Simulation summary

MoS2Se2Ta in No. 156 by PET-OMAD-S (machine-learned potential) (remark: doubtful: it includes the strain energy of another functional's geometry) → formation energy per atom -0.90 eV/atom
NiSbSn3 in No. 136 by DFT (PBE) → formation energy per atom -0.05 eV/atom
In2O6SnZn in No. 187 by DFT (r2SCAN) (remark: doubtful: it includes the strain energy of another functional's geometry) → formation energy per atom -1.61 eV/atom
AuCuSn8 in No. 21 by DFT (r2SCAN) (remark: doubtful: it includes the strain energy of another functional's geometry) → formation energy per atom 0.07 eV/atom
ordered Ga0.75Al0.25P0.25Sb0.75 in No. 8 by WC → formation energy per atom -0.17 eV/atom
MgSnN2 (magnesium tin nitride) in No. 156 by PET-OMat-S+D3(BJ) (machine-learned potential) → formation energy per atom -0.41 eV/atom
LaNi2Si in R-3m by PW91 → formation energy per atom -0.67 eV/atom
MoS4Ti in No. 187 by revTPSS (remark: doubtful: it includes the strain energy of another functional's geometry) → formation energy per atom -1.02 eV/atom
NaOH (sodium hydroxide) in No. 57 by DFT (PBEsol) → formation energy per atom -1.36 eV/atom [lab value: NaOH (rhombic, Cmcm): formation enthalpy -425 kJ/mol (298 K)]
O3PbRu in No. 74 by DFT (PBE) (remark: doubtful: it includes the strain energy of another functional's geometry) → formation energy per atom -1.00 eV/atom
Cu4InMnSm in No. 62 by DFT (PBE) → formation energy per atom -0.12 eV/atom
ordered MgGe0.5Si0.5O3 in No. 9 by SevenNet-l3i5+D3(BJ) (machine-learned potential) → formation energy per atom -2.53 eV/atom
Hg3Se2SnTe2 in No. 6 by optB86b-vdW (remark: doubtful: it includes the strain energy of another functional's geometry) → formation energy per atom -0.15 eV/atom
CGaGeV in No. 156 by PET-OMat-S (machine-learned potential) → formation energy per atom 0.58 eV/atom
BIn4Sb5 in No. 160 by DFT (PBE) → formation energy per atom 0.15 eV/atom
NbWSe4 in Cmmm by DFT (PBEsol) → formation energy per atom -0.38 eV/atom